When F on O's site next to Ge on Al's site in alpha-Al2O3 (space group R-3c) (charge -1, spin 1/2, about C1 symmetry, nucleus: Al with 6 O at 1.87 to 2.03 Å, 3.03 Å from the atom with the most spin) is calculated with r2SCAN on HSE06 geometries (remark: this charge is never the stable one; the isotropic part lacks core polarization), the isotropic hyperfine parameter a for ²⁷Al is 19.8 MHz and the axial part b of the aluminum-27 hyperfine interaction (A∥ = A_iso + 2b) is 3.56 MHz. We ran DD-PBE0 on HSE06 geometries on Al-site Ca next to Al-site Ge in wurtzite aluminum nitride (space group P6_3mc, hexagonal) (charge -1, spin 1/2, about C1 symmetry, nucleus: Al with 4 N at 1.81 to 1.92 Å, 3.28 Å from the atom with the most spin) (remark: this charge is never the stable one; the isotropic part lacks core polarization) and found that its isotropic hyperfine parameter a for ²⁷Al is 15.7 MHz and its axial part b of the aluminum-27 hyperfine interaction (A∥ = A_iso + 2b) is 1.63 MHz.